First-principles data

We ran r²SCAN on NiZr₈As₄Te₈ (space group R-3m, no. 166) and found that its cell volume per atom is 24.9 Å3/atom. We ran r²SCAN on MnFe2Hg (space group P4/nmm) and found that its net spin moment is 2.32 μ_B/atom. We ran r²SCAN+rVV10 on LiThSnP3 (space group P-3m1) and found that its formation enthalpy is -0.71 eV/atom. When ThZnAsN (space group R-3m) is calculated with HSE, the calculated bandgap energy is 0.88 eV. When Hg₂Ta₂O₇ (mercury tantalum oxide) (space group C2/c, no. 15) is calculated with r²SCAN, the bulk modulus B_0 is 163 GPa. When the (111) facet of ZnNi₆O₈ (zinc nickel oxide) (space group Fm-3m, no. 225) (slab: large) is calculated with BEEF-vdW, on RPBE's structures, the OH adsorption energy (BEEF-vdW) is 0.49 eV, the OOH adsorption energy (BEEF-vdW) is 3.21 eV and the ΔΔE_ads(OH − OOH) calculated with BEEF-vdW is -2.72 eV. We ran r²SCAN+U on Mg₃₂V₇MoO₄₀ (magnesium vanadium molybdenum oxide) (space group P4/m, no. 83) and found that its volumetric mass density is 4.07 g cm⁻³ and its energy above the lowest-energy combination of other phases is 51 meV/atom. We ran r²SCAN on AuInO₂ (gold indium oxide) (space group P6₃/mmc, no. 194) (remark: with spin-orbit coupling) and found that its energy above the lowest-energy combination of other phases is 41 meV/atom. We ran r²SCAN on Ni₉Pt intermetallic (space group P4/m, no. 83) and found that its formation enthalpy is -0.03 eV/atom. Experiment gives Pt0.1Ni0.9 (alloy, Fm-3m) a formation enthalpy of -2.72 kJ/mol, or -0.0282 eV/atom (298 K, solid solution, from solid Pt and Ni). We ran r²SCAN on Ho2Te4O11 (space group C2/c) and found that its modulus of rigidity is 43 GPa and its Young's modulus of elasticity is 106 GPa. We ran r²SCAN on La2BeO4 (space group I4/mmm) and found that its net spin moment is 0.00 μ_B/atom. We ran r²SCAN on W₄Co₂InSn intermetallic (space group Cmcm, no. 63) and found that its maximum on-site magnetic moment is 1.41 μ_B, its saturation magnetisation μ_0M_s is 0.00 T, its modulus of the electron spin polarization P(E_F) is 0.00 % and its FM stabilisation energy against the most favourable competing order is -16 meV per magnetic atom. When the (100) facet of Ca₂LaRu₂O₇ (calcium lanthanum ruthenium oxide) (space group Cmc2₁, no. 36) is calculated with RPBE, the H adsorption energy (RPBE) is -0.24 eV, the RPBE adsorption energy of OH is -0.26 eV and the difference in adsorption energy (H minus OH) calculated with the RPBE functional is 0.02 eV. When FeHfN₂ (iron hafnium nitride) (space group P3m1, no. 156) is calculated with r²SCAN, the net spin moment is 1.00 μ_B/atom. We ran r²SCAN on TiAlB₄ (titanium aluminum boride) (space group P6/mmm, no. 191) and found that its cell volume per atom is 8.5 Å3/atom. When Cu2Sb-type MnAlGe (space group P4/nmm) is calculated with r²SCAN, the net spin moment is 0.79 μ_B/atom. In the lab, it shows a saturation moment per atom of 0.567 μB (Cu2Sb type, spontaneous moment). We ran r²SCAN, against HSE06's band edges on interstitial H in CuHgBeAlTe₄ (space group Pc, no. 7) and found that its defect donor level below the conduction band edge is 1.15 eV, its depth of the defect's deepest level from the nearer band edge is 0.69 eV, its acceptor ionization energy is 0.69 eV and its formation energy of interstitial H⁺ with the Fermi level at the valence band maximum is 1.15 eV. When Bi₂NiO₆ (bismuth nickel oxide) (space group P321, no. 150) is calculated with r²SCAN+U (remark: the magnetic order is undecided), the maximum on-site magnetic moment is 1.65 μ_B, the saturation magnetisation μ_0M_s is 0.21 T, the modulus of the electron spin polarization P(E_F) is 87 % and the FM stabilisation energy against the most favourable competing order is 1 meV per magnetic atom. We ran r²SCAN on Ba₂GeSe₃ (space group P3₁, no. 144) and found that its formation enthalpy is -1.60 eV/atom. When Mg5Sn2Se3I8 (space group P-3m1) is calculated with r²SCAN+rVV10, the calculated lowest direct bandgap is 0.85 eV. When Hf₁₆Ti₇IrO₄₇F (space group Amm2, no. 38) is calculated with r²SCANh, the calculated band gap with SOC is 1.98 eV, the volumetric mass density is 8.11 g cm⁻³ and the energy above the lowest-energy combination of other phases is 64 meV/atom. We ran r²SCAN+U on the Mg₄NiV₃P₁₆O₄₈ (11-1) surface (space group P-1, no. 2) and found that its surface energy γ is 1.19 J/m². We ran r²SCAN+rVV10 on NaLuTe2 (space group R-3m) and found that its formation enthalpy is -1.49 eV/atom. When (As₄S₄)(S₈)₄ (space group C222, no. 21) is calculated with HSE, the calculated bandgap energy is 2.62 eV. We ran r²SCAN+rVV10 on NbIr2 (space group P4/mcc) and found that its net spin moment is 0.00 μ_B/atom. When NaBa₃CaB₃N₆ (space group R-3m, no. 166) is calculated with HSE, the calculated bandgap energy is 3.42 eV. We ran r²SCAN on Fe₅Ga₂B₂ (iron gallium boride) (space group Cmce, no. 64) and found that its net spin moment is 0.00 μ_B/atom. We ran r²SCAN+rVV10 on NASICON NaMo₂(PO₄)₃ and found that its volumetric mass density is 3.49 g cm⁻³, its energy above the lowest-energy combination of other phases is 2 meV/atom and its cohesive energy is 5.52 eV/atom. When the (101) surface of Pb2WMoO8 (space group I-4) is calculated with r²SCAN+rVV10, the surface energy γ is 0.49 J/m². We ran the study of a defect in HSE06 (in r²SCAN's lattice) on a substitutional Co impurity at the Ca site in Ca₅Zn₃Ge₄O₁₆ (space group P-1, no. 2) and found that its E_C − E_D (HSE06) is 3.58 eV and its min(E_T − E_V, E_C − E_T) for the deepest defect level in HSE06 is 1.08 eV. We ran r²SCAN on Ti₇TaO₁₆ (titanium tantalum oxide) (space group P-42m, no. 111) and found that its volumetric mass density is 4.60 g cm⁻³, its energy above the lowest-energy combination of other phases is -3 meV/atom, its cohesive energy is 6.87 eV/atom and its density of states at the Fermi level is 0.17 per eV per atom. We ran r²SCAN on the (10-1) facet of Co₃NiSi₄ (cobalt nickel silicide) (space group Pm, no. 6) and found that its surface energy γ is 2.26 J/m².